Computed values

Q: What does r2SCAN+rVV10 with HSE06 band edges give for a substitutional F dopant in trigonal selenium (under the most favorable growth conditions for the defect)?
A: The formation energy with Fermi level at valence band top (charge +1) is 0.87 eV, the formation energy with Fermi level at valence band top (charge 0) is 1.10 eV and the formation energy with Fermi level at valence band top (charge -1) is 1.89 eV.

Task: estimate the r2SCAN result for diffusion of interstitial Ti in orthorhombic yttrium fluoride [Pnma, No. 62] (orthorhombic, q = +4).
Answer: migration barrier (along [0 1 0]) 1.43 eV and upper bound on the migration barrier (in all three dimensions) 1.72 eV

Q: What does r2SCAN give for the (010) surface of Eu8In3 [P-1] (ending in In over 2 Eu and, on the other side, ending in Eu over Eu2In)?
A: The mean surface energy is 0.67 J/m² and the mean tensile surface stress averaged over directions is 0.3 N/m.

Q: What does r2SCAN give for the complex formed by Sc incorporated on the Hf sublattice and Y incorporated on the Zr sublattice in monoclinic ordered Hf₀.₅Zr₀.₅O₂ [Pc, No. 7] (atomically ordered alloy) (remark: the host may rearrange around Sc_Hf–Y_Zr(+1))?
A: The transition level above valence band (+1/0) is 0.08 eV.

Q: What does r2SCAN+rVV10 give for trigonal Nb₃PoI₇ [P3m1, No. 156]?
A: The energy above hull is 0.0 meV/atom, the cohesive energy is 3.62 eV/atom, the density is 6.35 g/cm³ and the formation energy with spin-orbit coupling is -0.595 eV/atom.

Q: What does r2SCAN with HSE06 band edges give for Ga on the Zn site in defect chalcopyrite zinc thiogallate?
A: The unpaired electrons (charge +1) is 0.00, the unpaired electrons (charge 0) is 1 and the unpaired electrons (charge -1) is 0.00.

Task: estimate the r2SCAN with HSE06 band edges result for a S interstitial in trigonal CaCu₂S₂ [P3̄m1, No. 164] (remark: further charges may be stable).
Answer: transition level above valence band (0/-2) 1.80 eV and transition level below conduction band (0/-2) 0.62 eV

Task: estimate the r2SCAN+rVV10 with HSE06 band edges result for N incorporated on the Se sublattice in monoclinic Ba₃P₂Se₈ [P2₁/c, No. 14] (reduced coordinates (0.12, 0.55, 0.15), position 4e) (remark: further charges may be stable).
Answer: zero phonon line (electron capture at charge 0) 1.36 eV, relaxation energy (electron capture at charge 0) 0.65 eV, mean phonon energy (electron capture at charge 0) 37 meV, classical barrier to nonradiative capture (electron capture at charge 0) 0.19 eV, emission peak if radiative (electron capture at charge 0) 0.71 eV and emission width at 300 K (electron capture at charge 0) 0.47 eV

Q: What does r2SCAN give for the tetragonal Ba₄LaO₅ (101) surface [I4, No. 79] (a half-occupied layer of O termination above Ba and O)?
A: The work function is 2.33 eV.

Q: What does r2SCAN give for the orthorhombic germanium dioxide (011) surface [Pna2₁, No. 33] (a half-occupied layer of O termination above O and Ge)?
A: The mean surface energy is 0.63 J/m² and the mean tensile surface stress averaged over directions is 0.5 N/m.

Q: What does r2SCAN with HSE06 band edges give for a N vacancy defect in monoclinic CaMg₃GeN₄ [Cm, No. 8] (position 2a, x/a = 0.73, y/b = 0, z/c = 0.33) (remark: further charges may be stable)?
A: The unpaired electrons (charge +3) is 0.00, the unpaired electrons (charge +2) is 1 and the unpaired electrons (charge +1) is 0.00.

Q: What does r2SCAN give for the hexagonal NpGa₂ (101̄0) surface [P6/mmm, No. 191] (Ga termination above Np)?
A: The work function is 4.67 eV.

Task: estimate the r2SCAN+rVV10 with HSE06 band edges result for Ni incorporated on the Ag sublattice in hexagonal BaAgAs [P6₃/mmc, No. 194].
Answer: zero phonon line (electron capture at charge 0) 0.49 eV, relaxation energy (electron capture at charge 0) 0.19 eV, mean phonon energy (electron capture at charge 0) 15 meV, lower bound on the Huang Rhys factor (electron capture at charge 0) 12.7, classical barrier to nonradiative capture (electron capture at charge 0) 0.11 eV and emission peak if radiative (electron capture at charge 0) 0.30 eV

Q: What does r2SCAN+rVV10 give for SiP [P-3m1]?
A: The energy above hull is 8 meV/atom, the cohesive energy is 4.35 eV/atom and the density is 2.36 g/cm³.
Experiment gives SiP (Cmc21) a density of 2.4 g/cm³ (powder).

Q: What does r2SCAN with HSE06 band edges give for P incorporated on the Si sublattice in monoclinic Cu₂HgSiSe₃S [Cm, No. 8] (under the most favorable growth conditions for the defect)?
A: The formation energy with Fermi level at valence band top (charge +1) is 0.67 eV and the formation energy with Fermi level at valence band top (charge 0) is 1.74 eV.

Task: estimate the r2SCAN with HSE06 band edges result for N on the Sn site in chalcopyrite zinc tin nitride (in equilibrium with the competing phases the host would decompose into).
Answer: formation energy with Fermi level at valence band top (charge +1) 5.34 eV